transition-state theory on optB88-vdW//r2SCAN+rVV10 predicts that the reaction C-H* + RuO4 → C-(RuO4·H)* at a full inhibitor layer of butyltrihydroxysilane (bound by Si(nBu)(OH)3 → SiC4H11O3* + H*; 2.8 per nm²), less one molecule per cell, on methylated a-SiO$_{2}$ slab modeling SiOCH, bearing 2.8 Si-CH$_{3}$ groups and 1.4 OH groups per nm² (1.45 nm² surface unit cell, gas-phase pressure of 10 Pa) (remark: not checked against measurements; one patch of a glass that a learned potential made; the slab may have a lower form; with estimated vibrations) has a log10 of the net turnover frequency in s⁻¹ at 150 °C, neglecting competing reactions of -6.0, a log10 of the net turnover frequency in s⁻¹ at 250 °C, neglecting competing reactions of -5.1 and a log10 of the net turnover frequency in s⁻¹ at 350 °C, neglecting competing reactions of -5.7.